Calculated properties

crystal & space group & system & functional & remark & result \\
\hline
In₂SSe₂ & Cc & - & PBEsol & - & calculated density 4.991 g/cm3; average nearest-neighbor distance 2.492 angstrom; length of lattice vector a 12.05 angstrom; cell length b 6.975 angstrom; c lattice constant 7.792 angstrom; β angle of the conventional unit cell 121.5 degrees \\
MnBa₂S₄ & Fmmm & - & PBEsol+DMFT & not the ground state & calculated bandgap energy 0.0 eV \\
LuCaLiF₆ & P3 & - & WC & - & enthalpy of formation -3.9 eV per atom \\
Al₅Co₄Mn & P4/mmm & same cell size and shape as MnCo₄Ga₅ & optPBE-vdW & - & density of states within about 0.2 eV of the Fermi energy 0.423 states/eV per atom; electron spin polarization in an energy window around E_F 4.70 %; max. atomic spin moment m_s 2.180 μ_B \\